According to N12, tetragonal intermetallic Ti₂RhCo₅ (#139) has a density of states within about 0.4 eV of the Fermi level of 1.408 states/eV per atom.
According to r2SCAN, a neutral B interstitial in Sc5Ir6Sn (C2/m) (24-atom cell) has a density of states within about 0.4 eV of the Fermi level of 0.318 states/eV per atom.
According to r2SCAN, Au substituting for Nb in NbS (P-3m1) (1 in 18) has a density of states within about 0.4 eV of the Fermi level of 0.534 states/eV per atom.
At the r2SCAN level, an In_Au center in tetragonal intermetallic BaAuSn₃ (#107) (1 in every 5 substituted) shows a density of states within about 0.4 eV of the Fermi level of 0.320 states/eV per atom.
At the r2SCAN level, Si substituting for Ga (site 1 of 2) in Sr2AgGa3 (Fmmm) (1 in 18) shows a density of states within about 0.4 eV of the Fermi level of 0.521 states/eV per atom.
At the r2SCAN level, a Hf_Sc center (site 2 of 3) in monoclinic Sc₅Si₆ (scandium silicide) (#10) (1 in every 20 substituted) shows a density of states within about 0.4 eV of the Fermi level of 0.404 states/eV per atom.
At the PBEsol level, a neutral Vac_In center in tetragonal intermetallic TiPt₆In (#123) (supercell of 32 atoms) shows a density of states within about 0.4 eV of the Fermi level of 0.601 states/eV per atom.
At the r2SCAN level, a La_Ba center (16-fold site) in hexagonal intermetallic Ba₅Al₆ (#187) (1 in every 15 substituted) shows a density of states within about 0.4 eV of the Fermi level of 0.633 states/eV per atom.
At the r2SCAN level, tetragonal intermetallic MnIr₄Ga₃ (#139) shows a density of states within about 0.4 eV of the Fermi level of 0.222 states/eV per atom, a spin polarisation near the Fermi level of 49.44 % and a largest spin moment on one atom of 3.950 μB.
According to optB88-vdW, a Sn_Ta center in 2H-TaS₂ (#194) (1 in every 8 substituted) (remark: doubtful: the cells may differ in a second way, such as a distortion that only some of them made, so their differences needn't come from the stated change) has a density of states within about 0.4 eV of the Fermi level of 0.525 states/eV per atom.
At the PBEsol level, an In_Al center (next to 6 Al, 3 Co, 2 Ni and 3 Rh) in trigonal intermetallic RhCoNiAl₃ (#156) (with 5.56% indium) shows a density of states within about 0.4 eV of the Fermi level of 0.571 states/eV per atom, a spin polarisation near the Fermi level of 1.14 % and a largest spin moment on one atom of 0.433 μB.
At the HSE06 level, BaAg2GaGe (P4/nmm) shows a density of states within about 0.4 eV of the Fermi level of 0.454 states/eV per atom.